Calculated properties

When a sheet of NbS3-I in P-1 (1 layer) is calculated with r²SCAN+D3(BJ), the ionization energy is 5.1 eV.
When the (100) surface plane of Br$_2$Cl$_4$Rb$_2$Ti in I4/mmm (10.7 Å slab) is calculated with HSE06 hybrid DFT, the calculated band gap is 3.2 eV.
We ran r2SCAN meta-GGA on neutral nitrogen at an interstitial site in C$_2$P$_2$TiV$_3$ in P3m1 (32-atom supercell) and found that its largest shift of a host atom is 0.281 Å.
When a neutral Sn-on-S antisite (next to 1 Nb and 2 Sn) in SnHfNb2S8 in P2/m (24-atom cell, from the pure elements) is calculated with r²SCAN+D3(BJ), the formation energy is 1.7 eV.
When the (010) surface plane of La-In-Ga compound La$_3$In$_2$Ga$_2$ in C2/m (8.3 Å slab) is calculated with HSE06 hybrid DFT, the work function is 3.1 eV.
When Fe3W in Pm-3m is calculated with r2SCAN meta-GGA (remark: doubtful), the volume is 12 Å³ per atom.
We ran r2SCAN meta-GGA on neutral copper at an interstitial site in BeZnSe$_2$ (beryllium zinc selenide) in Cm (32-atom supercell) and found that its net spin moment of the cell is 1 μB and its largest spin moment on one atom is 0.141 μB.
We ran HSE06 hybrid DFT on the Mg-Mn compound Mg$_{13}$Mn in C2/m (remark: not the ground state) and found that its density of states within about 0.4 eV of the Fermi level is 0.327 states/eV per atom, its spin polarisation near the Fermi level is -10.27 % and its largest spin moment on one atom is 4.184 μB.
When oxygen on the fluorine site (site 1 of 2) in trirutile-type F$_6$Li$_2$Ti (8.33% O doping) is calculated with DD-r²SCANH, the calculated widest gap near the Fermi level is 6.705 eV, the calculated gap between filled and empty levels is 6.705 eV, the net spin moment of the cell is 1 μB and the largest spin moment on one atom is 0.774 μB.
We ran DFT (PBEsol) on the (110) surface plane of Cr-Al compound Cr$_4$Al in I4/m (9.0 Å slab) and found that its calculated band gap is 0.0 eV.
We ran r2SCAN meta-GGA on the (101) surface plane of Na$_2$PdH$_4$ (sodium palladium hydride) in I4/mmm (12.3 Å slab) and found that its electron affinity is 2.3 eV.
When phosphorus on the bismuth site in Pd$_3$AuBi$_2$Sb$_6$ (palladium gold bismuth antimonide) in R$\bar{3}$ (sublattice concentration 1/8) is calculated with mBEEF (remark: doubtful: it includes the strain energy of another functional's geometry), the substitution energy is 0.2 eV.
When the (001) surface plane of YInO$_3$ (yttrium indium oxide) in Pnma (5.5 Å slab) is calculated with SG4, the ionization energy is 5.8 eV.
When Zr$_6$AlAs$_2$ (zirconium aluminum arsenide) in P$\bar{6}$2m is calculated with HSE06 hybrid DFT, the density of states within about 0.4 eV of the Fermi level is 0.296 states/eV per atom.
When the (010) surface plane of Th$_2$Al$_2$C$_3$ (thorium aluminum carbide) in Pnnm (11.5 Å slab) is calculated with r²SCAN+SOC, the density of states within about 0.2 eV of the Fermi level is 0.181 states/eV per atom.
When the (11$\bar{2}$0) surface plane of Cr$_2$AlC (chromium aluminum carbide) in R3m (5.6 Å slab) is calculated with r2SCAN meta-GGA (remark: doubtful), the density of states within about 0.2 eV of the Fermi level is 0.477 states/eV per atom, the spin polarisation near the Fermi level is 73.90 % and the largest spin moment on one atom is 2.470 μB.